Calculated properties

Au2W2Ta3 (I4/mmm, tetragonal); r²SCAN; calculated density 18.13 g/cm³; energy above the convex hull of competing phases 15 meV/atom; cohesive energy of the solid 6.80 eV/atom; electronic DOS g(EF) 0.45 per eV per atom
Sr2GdOsO6 (C2/m); r²SCAN; average volume per atom 14.1 Å³/atom
Be3ZnMgSe3S2 (Cmc21, orthorhombic); r2SCAN+rVV10; average volume per atom 18.5 Å³/atom
Al2In3F9 (P63/m, hexagonal); r2SCAN+rVV10; E_f -2.95 eV/atom
Li2Hg3Cd6SnTe4Se8 (P222); r2SCAN+rVV10; calculated density 5.96 g/cm³; cohesive energy of the solid 2.59 eV/atom
Sn8Ni7Mg9 (F-43m, cubic); r²SCAN; shear modulus of elasticity 35 GPa; E 92 GPa
Cu3PO4 (I-42m); r²SCAN; E_f -1.19 eV/atom
Pb2Tl2Cu (P4bm, tetragonal), (100) surface plane; r²SCAN; work function Φ 3.71 eV